crystal  space group  method  result
tetragonal K₂Eu₂BiSb  P4mm, no. 99  r2SCAN+rVV10  magnitude of the Eu spin magnetic moment with spin-orbit coupling 6.88 μB; spin contribution to the total magnetic moment with SOC 13.97 μB per formula unit
monoclinic Rb₂CmTe₃O₁₂  C2/m, no. 12  r2SCAN  magnitude of the Cm spin magnetic moment with spin-orbit coupling 5.36 μB
triclinic bismuth nickelate  -  r2SCAN+U  magnitude of the Ni spin magnetic moment with spin-orbit coupling 1.66 μB
cubic SrEuAuBi  F-43m, no. 216  r2SCAN+rVV10  magnitude of the Eu spin magnetic moment with spin-orbit coupling 6.88 μB; spin contribution to the total magnetic moment with SOC 6.98 μB per formula unit
TlCuNpSe3  Cmcm  r2SCAN+rVV10  magnitude of the Np spin magnetic moment with spin-orbit coupling 2.91 μB
orthorhombic HfFe₆Ge₆  Immm, no. 71  r2SCAN  magnitude of the Fe spin magnetic moment with spin-orbit coupling 2.50 μB
cubic V₆PtAu  Pm-3, no. 200  r2SCAN  magnitude of the V spin magnetic moment with spin-orbit coupling 0.86 μB
hexagonal MgNi₆Sn  P-6m2, no. 187  r2SCAN  magnitude of the Ni spin magnetic moment with spin-orbit coupling 0.39 μB
triclinic Am₂(C₂O₄)₃·6H₂O  P-1, no. 2  r2SCAN+rVV10  magnitude of the Am spin magnetic moment with spin-orbit coupling 5.34 μB; spin contribution to the total magnetic moment with SOC 5.85 μB per formula unit
rhombohedral Na₃Np₃PuS₈  R-3m, no. 166  r2SCAN  magnitude of the Np spin magnetic moment with spin-orbit coupling 3.33 μB; magnitude of the Pu spin magnetic moment with spin-orbit coupling 4.42 μB; spin contribution to the total magnetic moment with SOC 15.46 μB per formula unit
rhombohedral Th₃PuO₈  R-3m, no. 166  r2SCAN  magnitude of the Pu spin magnetic moment with spin-orbit coupling 3.50 μB; spin contribution to the total magnetic moment with SOC 3.85 μB per formula unit
monoclinic Ba₆IrIn₂  P2₁/c, no. 14  r2SCAN  magnitude of the In spin magnetic moment with spin-orbit coupling 0.42 μB; spin contribution to the total magnetic moment with SOC 2.94 μB per formula unit
monoclinic CrSbS₂  Pc, no. 7  r2SCAN+rVV10  magnitude of the Cr spin magnetic moment with spin-orbit coupling 2.61 μB
YTiAu6  Pmm2  r2SCAN  magnitude of the Ti spin magnetic moment with spin-orbit coupling 0.42 μB
Y3ReO7  C2221  r2SCAN  magnitude of the Re spin magnetic moment with spin-orbit coupling 0.80 μB
monoclinic Rb₂TlNpBr₆  P2₁/c, no. 14  r2SCAN+rVV10  magnitude of the Np spin magnetic moment with spin-orbit coupling 3.62 μB; spin contribution to the total magnetic moment with SOC 3.88 μB per formula unit
SrNpO3  Imma  r2SCAN  magnitude of the Np spin magnetic moment with spin-orbit coupling 2.44 μB
MnHf3Se6  R-3  r2SCAN  magnitude of the Mn spin magnetic moment with spin-orbit coupling 4.13 μB
orthorhombic PuO₂Cl₂  Pnma, no. 62  r2SCAN+U  magnitude of the Pu spin magnetic moment with spin-orbit coupling 1.50 μB; spin contribution to the total magnetic moment with SOC 1.88 μB per formula unit
tetragonal FeNi₂Pt₆  P4₂/mnm, no. 136  r2SCAN  magnitude of the Fe spin magnetic moment with spin-orbit coupling 3.44 μB; magnitude of the Ni spin magnetic moment with spin-orbit coupling 0.95 μB; magnitude of the Pt spin magnetic moment with spin-orbit coupling 0.32 μB; spin contribution to the total magnetic moment with SOC 6.95 μB per formula unit
monoclinic PdGeSbO₆  C2/c, no. 15  r2SCAN  magnitude of the Pd spin magnetic moment with spin-orbit coupling 0.62 μB; spin contribution to the total magnetic moment with SOC 1.00 μB per formula unit
triclinic NiV₂Te₂O₁₀  P-1, no. 2  r2SCAN+U  magnitude of the Ni spin magnetic moment with spin-orbit coupling 1.69 μB
Li4InOsO6  C2  r2SCAN  magnitude of the Os spin magnetic moment with spin-orbit coupling 1.36 μB
Y2MnSn2  C2/m  r2SCAN  magnitude of the Mn spin magnetic moment with spin-orbit coupling 3.87 μB
tetragonal Fe₂Ir₉Cu  P4/mmm, no. 123  r2SCAN  magnitude of the Fe spin magnetic moment with spin-orbit coupling 3.17 μB
tetragonal Co₂Pt₃Cu  P4/mmm, no. 123  r2SCAN  magnitude of the Co spin magnetic moment with spin-orbit coupling 2.21 μB; spin contribution to the total magnetic moment with SOC 5.12 μB per formula unit
CsTiSnCl6  C2  r2SCAN+U+rVV10  magnitude of the Ti spin magnetic moment with spin-orbit coupling 0.83 μB; spin contribution to the total magnetic moment with SOC 1.00 μB per formula unit
monoclinic PuTi₂O₆  C2/m, no. 12  r2SCAN+U  magnitude of the Pu spin magnetic moment with spin-orbit coupling 3.44 μB; spin contribution to the total magnetic moment with SOC 3.86 μB per formula unit
CeFeSb2  C2/m  r2SCAN  magnitude of the Ce spin magnetic moment with spin-orbit coupling 0.86 μB; magnitude of the Fe spin magnetic moment with spin-orbit coupling 3.09 μB; spin contribution to the total magnetic moment with SOC 2.21 μB per formula unit
tetragonal Mn₂Fe₂IrPtAl₂  P-4m2, no. 115  r2SCAN  magnitude of the Mn spin magnetic moment with spin-orbit coupling 3.64 μB; spin contribution to the total magnetic moment with SOC 0.12 μB per formula unit
hexagonal Gd₃Pt₂Tl₃  P-62m, no. 189  r2SCAN  magnitude of the Gd spin magnetic moment with spin-orbit coupling 7.05 μB
tetragonal TiTa₄Nb₄  I4/mmm, no. 139  r2SCAN  magnitude of the Ti spin magnetic moment with spin-orbit coupling 0.59 μB